DFT results

MACE-MPA-0 (machine-learned potential) predicts that a neutral Zr vacancy in Hf2ZrCN2 (P3m1) (24-atom cell, from the pure elements) has a defect formation energy of 4.34 eV. DFT (r2SCAN) predicts that the neutral V_{Li} defect (site 2 of 2) in Na3Li3CdBr8 (C2/m) (30-atom supercell, elemental reference states) has a defect formation energy of 4.36 eV. DFT (PBE) predicts that the neutral V_{O} defect in Ba2PbTiO6 (Fm-3m) (30-atom supercell, elemental reference states) has a defect formation energy of 2.11 eV. DFT (PBEsol) gives the neutral V_{Cd} defect (site 2 of 2) in MgCd2ZnO4 (Pm) (32-atom supercell, elemental reference states) a defect formation energy of 4.81 eV. PET-OMat-S (machine-learned potential) predicts that a neutral Ge-on-Hg antisite in V6HgGe (Pm-3) (32-atom cell, from the pure elements) has a defect formation energy of -2.31 eV. r²SCAN+rVV10 predicts that the neutral S_{i} defect in WSSe (P-6m2) (24-atom supercell, elemental reference states) (remark: doubtful: it includes the strain energy of another functional's geometry) has a defect formation energy of 3.25 eV. DFT (r2SCAN) predicts that the neutral Cd_{Te} defect (next to 2 Cd and 2 Zn) in MgCdZn2Te4 (P-4m2) (32-atom supercell, elemental reference states) (remark: doubtful: it includes the strain energy of another functional's geometry) has a defect formation energy of 3.48 eV. PBE+D3(BJ) predicts that a neutral Bi vacancy (site 2 of 2) in Bi2Sb4Te9 (P1) (30-atom cell, from the pure elements) has a defect formation energy of 1.86 eV. DFT (LDA) predicts that the neutral V_{Si} defect in tetragonal tungsten silicide (I4/mmm) (-0.5% biaxial (001) strain, 27-atom supercell, W-rich conditions) (remark: doubtful: it includes the strain energy of another functional's geometry) has a defect formation energy of 2.18 eV. DFT (PBE) predicts that a neutral Ge-on-Sb antisite (site 2 of 2) in SnGeSb4Te8 (P-1) (28-atom cell, from the pure elements) (remark: doubtful: it includes the strain energy of another functional's geometry) has a defect formation energy of -0.17 eV. PET-OMAD-S+D3(BJ) (machine-learned potential) gives the neutral V_{Ru} defect in FeSi-type ruthenium monosilicide (P213) (32-site supercell, μ_Ru at the Ru-rich limit) a defect formation energy of 1.65 eV. DFT (PBEsol) predicts that a neutral Si vacancy (next to 4 Ir, 2 Pt and 2 Si) in IrPtSi2 (Pmc21) (32-atom cell, from the pure elements) has a defect formation energy of 3.33 eV. PBE+D3 gives the neutral Ga_{As} defect in GaAlAsBi (R3m) (28-atom supercell, elemental reference states) (remark: doubtful: it includes the strain energy of another functional's geometry) a defect formation energy of 1.08 eV. DFT (PBEsol) predicts that a neutral Hf vacancy in HfZr3CN3 (Pmmm) (32-atom cell, from the pure elements) has a defect formation energy of 3.71 eV. PET-OMat-S (machine-learned potential) gives a neutral Te-on-In antisite in AgInTe2 (I-42d) (32-atom cell, from the pure elements) a defect formation energy of 2.00 eV. RPBE gives the neutral V_{Sn} defect in SnGeO4 (Cmmm) (24-atom supercell, elemental reference states) (remark: doubtful: it includes the strain energy of another functional's geometry) a defect formation energy of 9.66 eV.